Simulation summary

| Crystal | Symmetry | Functional | Formation energy [eV/atom] |
|---|---|---|---|
| SrTe₄YZn₂ | P2/m | BEEF-vdW | -0.8 |